First-principles data

Crystal  Symmetry  Case  Functional  Result
Ba4HfSnTi2O12  Amm2, #38  -  DFT-PBEsol  lattice constant a 8.102 Å; lattice constant b 8.129 Å; lattice constant c 8.230 Å; density 6.949 g/cm³; mean distance to the nearest neighbour 2.134 Å
Ba2TiTaO6  P4/mmm  -0.5% biaxial strain in the (001) plane  DFT-PBEsol  lattice constant a 4.013 Å; lattice constant c 8.100 Å; density 7.633 g/cm³; mean distance to the nearest neighbour 2.160 Å; shortest distance from Ta to its first shell of neighbours 2.006 Å; longest distance from Ta to its first shell of neighbours 2.007 Å